Computed values

* non-crystalline In-Zn oxide of metal composition In:Zn = 2:1, metal atom (of those within 4 Å) whose 1s level changes most at an O vacancy (charge +2): HSE06 ΔSCF on r2SCAN geometries (remark: not checked against measurements; a learned potential made the glass; some sites include a lasting rearrangement of the glass) 1σ scatter in ΔEB(In 3d) over 5 sites where the atom is In 0.12 eV
* non-crystalline In-Zn oxide of metal composition In:Zn = 1:2, metal atom (of those within 4 Å) whose 1s level changes most at interstitial H (charge +1): HSE06 ΔSCF on r2SCAN geometries (remark: not checked against measurements; a learned potential made the glass) 1σ scatter in ΔEB(In 3d) over 4 sites where the atom is In 0.23 eV
* a-InGaZnO4 (cooling rate 270 K/ps), metal atom (of those within 4 Å) whose 1s level changes most at an O vacancy (charge +2): LAK ΔSCF on r2SCAN geometries (remark: not checked against measurements; a learned potential made the glass; some sites aren't minima in HSE06; some sites include a lasting rearrangement of the glass) 1σ scatter in ΔEB(In 3d) over 13 sites where the atom is In 0.26 eV
* amorphous mixed oxide of indium, gallium and zinc in the atomic proportions 3:1:1, metal atom (of those within 4 Å) whose 1s level changes most at interstitial H (charge +1): HSE06 ΔSCF on r2SCAN geometries (remark: not checked against measurements; a learned potential made the glass; some sites include a lasting rearrangement of the glass) 1σ scatter in ΔEB(In 3d) over 11 sites where the atom is In 0.18 eV
* amorphous mixed oxide of indium, gallium and zinc in the atomic proportions 4:2:3, metal atom (of those within 4 Å) whose 1s level changes most at interstitial H (charge +1): r2SCAN ΔSCF (remark: not checked against measurements; a learned potential made the glass; some sites aren't minima in HSE06; some sites include a lasting rearrangement of the glass) 1σ scatter in ΔEB(In 3d) over 9 sites where the atom is In 0.31 eV
* In2O3 in the amorphous phase, nearest metal to an H on metal at an O vacancy holding one H (charge +1): HSE06 ΔSCF on r2SCAN geometries (remark: not checked against measurements; a learned potential made the glass; some sites include a lasting rearrangement of the glass) 1σ scatter in ΔEB(In 3d) over 12 sites where the atom is In 0.24 eV
* amorphous mixed oxide of indium, gallium and zinc in the atomic proportions 2:1:1, metal with a share of the trapped electrons at interstitial H (charge -1; with two electrons trapped on metals): LAK ΔSCF on r2SCAN geometries (remark: not checked against measurements; a learned potential made the glass; most sites may ionize in a larger cell; some sites aren't minima in HSE06; most sites include a lasting rearrangement of the glass; most sites are probably less stable than at charge +1) 1σ scatter in ΔEB(In 3d) over 36 sites where the atom is In 0.31 eV